trigonal cobalt aluminum silicide (Co$_2$AlSi$_2$) in P-3m1 by RPA@r2SCAN => formation enthalpy -0.38 eV/atom
rhombohedral ordered NaMg$_{0.5}$Hg$_{0.5}$F$_3$ in R3 by rev-vdW-DF2 => formation enthalpy -2.60 eV/atom